Q: What does r²SCAN give for S substituting for F in cubic SrF2 (Fm-3m) (1 in 16)?
A: The net spin moment of the cell is 1 μB and the largest spin moment on one atom is 0.508 μB.